Computed values

amorphous Al2O3 film surface with an areal OH density of 7.2/nm², reaction O-H* + MoO2Cl2 → O-MoO2Cl* + HCl at a full inhibitor layer of (dimethylamino)dimethyl(3,3,3-trifluoropropyl)silane (bound by SiMe2(C2H4CF3)(NMe2) + H* → SiC5H10F3* + C2H7N; 1.8 per nm²), less one molecule per cell,, surface cell area 1.11 nm² by r²SCAN+rVV10 (remark: one patch of a glass that a learned potential made; the slab has a lower form) -> TS bond length of the reacting H–Cl pair 1.46 Å, TS bond length of the reacting Mo–O pair 1.88 Å, TS bond length of the reacting O–H pair 1.32 Å, TS bond length of the reacting Mo–Cl pair 2.89 Å
amorphous HfO2 with 6.7 × 10¹⁴ F atoms/cm², reaction Ru(tmm)(CO)3 → Ru(tmm)(CO)2* + CO (Ru(tmm)(CO)3 = tricarbonyl(trimethylenemethane)ruthenium) at a full inhibitor layer of butanethiol (bound by BuSH + F* → C4H9S* + HF; 4.2 per nm²), less one molecule per cell,, surface cell area 1.19 nm², p = 10 Pa by transition-state theory on optB88-vdW//r²SCAN+rVV10 (remark: not checked against measurements; one patch of a glass that a learned potential made; the slab has a lower form; with estimated vibrations) -> Arrhenius activation energy for reaction from the adsorbed state (250 °C) 1.77 eV, log10 of the rate constant from the adsorbed state in s⁻¹ at 250 °C -4.4, log10 of the reverse rate constant in s⁻¹ at 250 °C 11.8, log10 of the reaction probability per impingement at T = 250 °C -13.9
bare Mo(110), MoCl5 adsorbed on a full inhibitor layer of benzoic acid (bound by PhCOOH → C7H5O2* + ½ H2; 2.0 per nm²), less one molecule per cell,, 1.54 nm² cell by rev-vdW-DF2//r²SCAN+rVV10 (remark: not checked against measurements; the adsorbed precursor has a lower state, perhaps behind a barrier) -> non-dissociative adsorption energy (negative if bound) -6.20 eV
amorphous TiO2 with 4.1 OH per nm² after the reaction O-H* + Mo(PhEt)2 → O-Mo(PhEt)(PhEt·H)*, H2 adsorbed, surface cell area 1.46 nm² by r²SCAN+rVV10 (remark: one patch of a glass that a learned potential made; the precursor's own reaction is doubtful) -> closest H···H contact between the adsorbed molecule and the surface 2.49 Å, sum of the Bader net atomic charges over the adsorbed molecule 0.00 e